Ti4CN2 (I-4m2, no. 119)
functional: HSEsol
mean atomic volume: 10.6 A^3/atom